Simulation summary

## aqueous [Ru(C3H6NO2)(H2O)4]²⁺, octahedral, doublet, ligand bound by 1 amine N and 1 carboxyl O; ligand, in any protonation state: β-alaninate
B3LYP-D4/C-PCM with 12 explicit outer waters results
avg. d(Ru–O_carboxyl): 2.013 Å
mean coordination bond length ⟨Ru–N(amine)⟩: 2.071 Å
average Ru–OH₂ bond length: 2.074 Å
number of H-bonds donated to outer-shell waters: 9
hydrogen-bond number NHB (donor: outer waters, acceptor: solute): 3

## amorphous Si3N4 film surface with NH2 and NH site densities of 4.3 and 4.3 nm⁻², respectively, RuO4 adsorbed on a full inhibitor layer of trichloro(propyl)silane (bound by Si(nPr)Cl3 + H* → SiC3H7Cl2* + HCl; 2.6 per nm²), less one molecule per cell,, A = 1.16 nm² per cell
r²SCAN+rVV10 results
remark: not checked against measurements; one patch of a glass that a learned potential made; the slab has a lower form
E_ads of the molecule (negative = bound): -0.62 eV

## clean (100) surface of TiN, reaction MoCl5 → MoCl4* + Cl* (dissociative adsorption), A = 1.16 nm² per surface cell
RPBE//r²SCAN+rVV10 results
remark: not checked against measurements
E(product) − E(separated reactants): -3.97 eV

## the reaction CH2C(O)O* → CHC(O)O* + H* on Mo(110)
RPBE//rev-vdW-DF2 results
reaction barrier measured from the adsorbed reactant: 0.99 eV

## gas-phase dissociative electron attachment e⁻ + MoO2Cl2(NHMe2) → MoOCl2(NHMe2) + O⁻
PBE0-D3(BJ)//ωB97X-D3(BJ) results
remark: not checked against measurements; a ground state's spin is unsure
thermochemical onset at 0 K: 4.04 eV

## amorphous mixed oxide of indium, gallium and zinc in the atomic proportions 5:1:3, Zn atom (bonded to 4 O; 3.49 Å from the defect) at an O vacancy holding one H (charge -1; as H on metal; the missing O was bonded to 2 In, 1 Ga and 1 Zn; nearest metals In at 1.8 Å, In at 1.9 Å, In at 2.7 Å, In at 3.3 Å and Ga at 3.6 Å)
r2SCAN meta-GGA results
remark: not checked against measurements; a learned potential made the glass; it may ionize in a larger cell; metals trap two of the electrons, and in HSE06 such forms are almost never as stable as charge +1; without the cell's charged background, about 0.2 eV higher per unit of positive charge; with the core hole its sign may differ
initial-state zinc 1s core-electron binding energy minus its mean value in the film without defects: 0.17 eV
initial-state ΔBE(Zn 1s) vs. the same atom without the defect: -0.01 eV

## adsorbate-free Ge(100) with buckled Ge-Ge dimers in a p(2×2) arrangement, Cl atom (bonded to Hf, and to Ge of the surface) of intact adsorbed HfCl4, adsorbed at a surface density of 0.78 × 10¹⁴ per cm²
r²SCAN+rVV10 results
length of the Cl–Hf bond: 2.48 Å
Cl–Ge bond length to the surface: 2.52 Å
vertical distance above the highest heavy atom of the adsorbate-free surface: 1.7 Å

## amorphous SiBCN with 8 at.% H (Si28B24N54C8H10 model), reaction Si-C + NH3 → Si-NH2 + H-C of one molecule with one Si-C bond, 1.93 Å bond selected for a low-energy activated complex, first shell of 3 N and 1 C for the attacked Si, 2 B and 2 Si for the leaving C, Si–C–neighbor angles 95°, 112°, 129°
r²SCAN+rVV10 results
remark: the glass is a bond-switching model; this glass's gap and easiest reactions may be those of defects
zero-point vibrational energy correction for the pre-reactive complex with respect to the separated molecule and glass: 0.15 eV
ZPE of the transition state minus that of the free gas and the empty glass: 0.08 eV
zero-point energy correction to the reaction energy (relative to the free gas and the empty glass): 0.11 eV

## gas-phase ion-pair formation e⁻ + GaH3(NCMe) → GaH2(NCMe)⁺ + H⁻ + e⁻, NCMe: acetonitrile
CCSD(T)//ωB97X-D3(BJ) results
remark: not checked against measurements
thermochemical onset at 0 K: 8.13 eV

## N_O in amorphous In-Zn oxide (In:Zn = 1:5), O site, host d(O–Zn) = 1.90, 1.91, 1.92 Å and d(O–In) = 2.30 Å, EF = E_CBM, μ = ½E(N2) and ½E(O2)
r2SCAN meta-GGA results
remark: a learned potential made the glass; not checked against measurements, and a related check on crystals missed; a single hole may be bound too weakly; one site in one model; may include the glass's own relaxation
formation energy of the defect in the 0 charge state: 4.52 eV

## the gas-phase dissociative ionization e⁻ + Ta(SiH3)F4 → Ta(SiH3)F3⁺ + F + 2 e⁻
r²SCAN-D4//ωB97X-D3(BJ) results
remark: not checked against measurements
thermochemical onset at 0 K: 13.27 eV

## clean NiSi(010) (Pnma setting, b the shortest axis), C atom (bonded to H and 2 C, and to Ni of the surface; one of 2 alike) of intact adsorbed MgCp2, adsorbed at a surface density of 0.89 × 10¹⁴ per cm²
PBEsol ΔSCF on r²SCAN+rVV10 geometries results
remark: its lab check passed, but had no case like this; the thin slab distorts; the surface is metastable, as it has a lower form; partly dissociated, with a bond stretched by over 18%; at best metastable, as a reacted form is lower
BE(C 1s) relative to the Fermi edge with single-line experimental calibration: 284.30 eV

## hydroxyl-covered monoclinic HfO2(-111) with OH densities of 2.3 nm⁻² (terminal) and 2.3 nm⁻² (bridging), surface O atom (bonded to 2 H and Hf; donating an H bond to O; 0.4 Å above the adsorbate-free surface's top heavy atom) beside reacted acetic acid (split into C2H3O2 (on Hf) and H (on O)), adsorbed at a surface density of 0.76 × 10¹⁴ per cm²
r²SCAN+rVV10 results
remark: other products may be lower
shortest O–H bond length: 0.97 Å
longest O-H bond distance: 1.01 Å
length of the O–Hf bond: 2.28 Å
H-bond distance between its own H and the accepting O atom: 1.65 Å

## bare NiAl (110) substrate, Si atom (bonded to 4 O, and to Ni of the surface) of intact adsorbed Si(OEt)4, adsorbed at a surface density of 1.08 × 10¹⁴ per cm²
r²SCAN ΔSCF on r²SCAN+rVV10 geometries results
remark: its lab check passed, but had no case like this; partly dissociated, with a bond stretched by over 18%
BE(Si 2p3/2) relative to the Fermi edge with single-line experimental calibration: 101.70 eV

## bare tungsten(110), reaction Hf(NMe2)4 → C8H23HfN4* + H* (by C-H scission; Hf(NMe2)4 = tetrakis(dimethylamido)hafnium) at a full inhibitor layer of 2,2,6,6-tetramethyl-3,5-heptanedione (enol) (bound by Hthd → C11H19O2* + ½ H2; 1.3 per nm²), less one molecule per cell,, 1.48 nm² periodic slab, gas held at 10 Pa
transition-state theory on optB88-vdW//r²SCAN+rVV10 results
remark: not checked against measurements; with estimated vibrations
base-10 logarithm of the per-site net rate in s⁻¹ at 150 °C, assuming no competing reactions: 4.1
base-10 logarithm of the per-site net rate in s⁻¹ at 250 °C, assuming no competing reactions: 4.1
base-10 logarithm of the per-site net rate in s⁻¹ at 350 °C, assuming no competing reactions: 4.0

## Ru(0001) surface with a 1/4 ML p(2×2) oxygen adlayer in hcp hollow sites, N atom (bonded to 2 C, and to Ru of the surface) of intact adsorbed imidazole, adsorbed at a surface density of 0.99 × 10¹⁴ per cm²
r²SCAN ΔSCF on r²SCAN+rVV10 geometries results
remark: not checked against measurements
core-level N 1s binding-energy shift (relative to N bonded to 2 C in gaseous imidazole, after adding the adsorbate-free surface's work function): 0.36 eV
initial-state part of the N 1s shift (relative to N bonded to 2 C in gaseous imidazole, after adding the adsorbate-free surface's work function): 3.03 eV
final-state (screening) part of the N 1s shift (relative to N bonded to 2 C in gaseous imidazole, after adding the adsorbate-free surface's work function): -2.67 eV

## RhAl (space group No. 221), freestanding [100]-oriented nanowire, 0.95 nm in diameter,, Al8Rh8 per period, 16 atoms in total
RPBE on rescaled r²SCAN geometries results
electronic density of states at the Fermi energy, N(EF): 0.405 states/(eV atom)

## elementary step CCHCHCCHC* → CCHCHC* + CHC* on Rh(111) at an I precoverage of 3.0 nm⁻², in-plane cell area 1.01 nm²
optB88-vdW//rev-vdW-DF2 results
remark: the same calculation in rev-vdW-DF2 missed its lab check on clean surfaces' barriers
reaction barrier measured from the adsorbed reactant: 1.68 eV
reverse reaction barrier with respect to separately adsorbed products: 1.41 eV
ΔETS relative to the clean surface (gas-phase reference for both): 0.52 eV

## the aqueous equilibrium [MoO2F3(OH)]²⁻ + HF ⇌ [MoO2F4]²⁻ + H2O
ωB97M-V/C-PCM//B3LYP-D4 with no outer waters results
remark: not checked against measurements, and ωB97M-V/SMD's mean absolute error on binding constants is 8.1 log units
log K at 25 °C: 8.5

## RuAl (space group Pm-3m), in tension along [100], other stresses relaxed
r2SCAN meta-GGA results
initial modulus of elasticity: 243 GPa

## CdS (space group No. 186), P substituting for S at the I2 intrinsic stacking fault on (0001), net charge -1 e
r2SCAN meta-GGA results
Bader charge of P at the site nearest the fault plane: -0.86 e
nearest-neighbour distance of P at the site closest to the fault plane: 2.465 Å
Bader charge of P far from the fault: -0.87 e
shortest bond length of P in the bulk-like region away from the fault: 2.465 Å

## wurtzite AlN with Ca on 12.5% of the cation sites and Ge on 12.5% of the cation sites, stress-free, one quasi-random Al36Ca6Ge6N48 cell
HSE06 hybrid DFT results
static dielectric constant in the c-plane, strain-clamped: 8.72
c-axis static dielectric constant, strain-clamped: 9.78

## Ne–Cr pair (neutral atoms, isolated), lowest-energy electronic state found
scalar-relativistic r²SCAN results
ΔE from the lowest to the next-lowest electronic configuration found at R = 0.15 Å: 0.78 eV
ΔE from the lowest to the next-lowest electronic configuration found at R = 0.2 Å: 0.25 eV
ΔE from the lowest to the next-lowest electronic configuration found at R = 0.25 Å: 0.44 eV
ΔE from the lowest to the next-lowest electronic configuration found at R = 0.4 Å: 0.65 eV
ΔE from the lowest to the next-lowest electronic configuration found at R = 0.45 Å: 0.73 eV
ΔE from the lowest to the next-lowest electronic configuration found at R = 0.5 Å: 0.42 eV

## wurtzite AlN co-doped with Ca (8.33% of cation sites) and V (4.17% of cation sites), zero external stress, random alloy modelled by one Al42Ca4V2N48 SQS
r²SCAN+rVV10 results
mean Z*⊥(Al), perpendicular to c: 2.59 e
mean Z*zz of Al (z ∥ c): 2.73 e
mean Z*⊥(Ca), perpendicular to c: 2.23 e
mean Z*zz of Ca (z ∥ c): 2.27 e
mean Z*⊥(V), perpendicular to c: 3.02 e
mean Z*zz of V (z ∥ c): 3.57 e